First-principles data

DFT-HSE06 run on BaMgSr2 (C2/m, no. 12) finished: average DOS within approximately ±0.4 eV of the Fermi level = 0.930 states/eV per atom
DFT-r2SCAN run on AlCa3Cu2Ni6 (C2/m, no. 12), neutral calcium vacancy (V_{Ca}) (16-fold site), 36-atom supercell finished: mean outward NN displacement Δr around the defect = -0.040 Å, maximum host-atom displacement = 0.455 Å
DFT-HSE06 run on (010)-oriented Pt5W surface (Cmmm, no. 65), 11.7 Å thick film finished: average DOS within approximately ±0.2 eV of the Fermi level = 0.638 states/eV per atom
PET-OMat-S (machine-learned potential) run on Ga2NiRhSr (I-4m2, no. 119) finished: bulk modulus B0 = 69 GPa
DFT-r2SCAN run on TaV5Rh2 (P-4m2) finished: a = 4.800 Å, lattice parameter c = 4.868 Å
PET-MAD-S 1.6 (machine-learned potential) run on Al8As3PSb4 (R-3m, no. 166) finished: VRH shear modulus G = 34.78 GPa, Young's modulus (Voigt–Reuss–Hill average) = 90.43 GPa, C11 = 118.0 GPa, C12 = 52.20 GPa, C13 = 55.32 GPa, C33 = 116.6 GPa
DFT-HSE06 run on (001)-oriented CsI4 surface (P2_1/c, no. 14), 15.3 Å thick film finished: calculated direct band gap = 2.722 eV
SCAN+rVV10 run on MgZnSiGeP4 (I-4) finished: formation energy from the elements = -0.37 eV/atom
vdW-DF3-opt1 run on AuCa2Pd3Si4 (P-4m2, no. 115), neutral calcium vacancy (V_{Ca}), 40-atom supercell finished: average DOS within approximately ±0.4 eV of the Fermi level = 0.489 states/eV per atom
DFT-PBEsol run on Ba3Sr3Ca (P63/m), (0001) surface, 10.3 Å film finished: specific surface energy = 0.39 J/m^2
AM05 run on Fe4Ni7Pt3 (P4/mmm, no. 123) finished: formation energy from the elements = -0.04 eV/atom
DFT-HSE06 run on Hf5N4 (I4/m), (101) surface, 11.5 Å film finished: electron work function = 3.19 eV